## La3MgPt (C2/m)
r2SCAN results
remark: metallic, and in good metals electrons carry most of the heat
bulk over shear modulus: 4.23
longitudinal sound speed: 2.60 km/s
transverse sound speed: 1.10 km/s
mean sound speed: 1.25 km/s
Debye temperature: 119 K
minimum lattice thermal conductivity: 0.27 W/(m K)

## CaCeGeO5 (C2/c, monoclinic)
HSE06 results
theoretical least direct gap: 4.25 eV
theoretical band gap with spin-orbit coupling: 4.12 eV
theoretical least direct gap with spin-orbit coupling: 4.12 eV